Simulation summary

Q: What does DFT-r2SCAN give for Sc6Ru3Ir2 in Immm?
A: The ΔHf is -0.73 eV per atom.